DFT results

reaction 3 [AlH(CH3)2]2(g) + 1/2 [ScBr3]2(g) → Al3Sc(s) + 3 Al(CH3)2Br(g) + 6 CH4(g) by r2SCAN+rVV10//rev-vdW-DF2 (remark: this method missed its lab check, putting depositions too far uphill) -> electronic energy change of the reaction, ΔE -2.15 eV, reaction Gibbs energy at 200 °C with all gaseous species at partial pressures of 1 bar -4.93 eV, reaction Gibbs energy at 300 °C with all gaseous species at partial pressures of 1 bar -5.56 eV, reaction Gibbs energy at 400 °C with all gaseous species at partial pressures of 1 bar -6.17 eV
pristine ruthenium (0001) substrate, C atom (bonded to 3 H and C) of intact adsorbed BuNH2, surface coverage 0.99 nm⁻² by RPBE ΔSCF on r2SCAN+rVV10 geometries (remark: its lab check passed, but had no case like this) -> carbon 1s electron binding energy below the Fermi level after calibration against a single experimental peak 284.57 eV
adsorption system of SiCl4 on hydroxylated In2O3(111) (bixbyite), 3.4 bridging OH nm^-2, coverage 0.56 per nm², reacted: split into SiCl3 (on O) and Cl (on In), 1 Si-Cl bond opened by r2SCAN+rVV10 (remark: not checked against measurements; other products may be lower) -> adsorption energy of the reacted state relative to the gas-phase molecule (negative if exothermic) -2.89 eV
(100)-(2×1) Si0.5Ge0.5 with a single H on each dimer atom, having adsorbed 0.8 HCl per nm², removal of one surface atom as SiH2(g), 1.23 nm² slab cell by RPBE//r2SCAN+rVV10 (remark: not checked against measurements; a rebuilt layer, which a real surface needn't reach; an upper bound; one random arrangement of the alloy) -> ΔE_rem (minimum over sites found, any ligands supplied by the surface) 3.81 eV
initially bare rutile-phase TiO2(110) with O replaced by Cl (2 Cl per O) at an areal density of 0.9 O nm⁻², reaction O(surface) + 2 HCl(g) → 2 Cl(surface) + H2O(g), 1.15 nm² slab cell by rev-vdW-DF2//r2SCAN+rVV10 (remark: not checked against measurements; a rebuilt layer, which a real surface needn't reach; sensitive to the slab's thickness) -> average reaction energy from zero to this coverage -1.17 eV
a-InGaZnO4, Ga atom (bonded to 4 O; 3.57 Å from the defect) at an O vacancy (charge +2; the missing O was bonded to 2 In and 1 Ga; nearest metals In at 2.3 Å, In at 2.5 Å, Ga at 3.0 Å, In at 3.2 Å and Ga at 3.4 Å) by r2SCAN (remark: not checked against measurements; a learned potential made the glass; without the cell's charged background, about 0.2 eV higher per unit of positive charge; with the core hole its sign may differ) -> initial-state ΔBE(Ga 1s) vs. the Ga mean in the defect-free film 0.01 eV, defect-induced initial-state shift in the Ga 1s binding energy of the same atom 0.04 eV
amorphous SiO2 with 4.1 OH per nm², reaction nPrCOOH → C4H7O2* + H* (by O-H scission, opening one of the surface's Si-O bonds; nPrCOOH = butanoic acid), 1.45 nm² cell, gas at 10 Pa by transition-state theory on ωB97M-V//r2SCAN+rVV10 (remark: r2SCAN+rVV10 missed its lab check on sticking probabilities; one patch of a glass that a learned potential made; the slab has a lower form; with estimated vibrations) -> common logarithm of the forward reaction rate coefficient (per second, from the adsorbed state) at 250 °C 2.1
Si(100)-(2×1), with one H on each dimer atom, then modified (H replaced by Br: 5.1 per nm²), recoil ejection of Br from the surface, kick along the outward normal to the Br atom, which has 1 Br-Si bond to the surface and is outermost, 1.18 nm² cell at 0 K, one trajectory after a recoil of 4.909 eV by r2SCAN molecular dynamics -> strongest attractive force pulling the bromine atom back towards the surface 2.33 eV/Å, displacement of Br along the outward surface normal at the maximum restoring force 0.74 Å, exit angle relative to the surface normal as the bromine breaks free 18 degrees, E∥ of Br as it clears the surface 0.05 eV, slab KE as Br clears the surface 0.60 eV, largest displacement of any substrate atom when the bromine atom breaks free of the surface 0.33 Å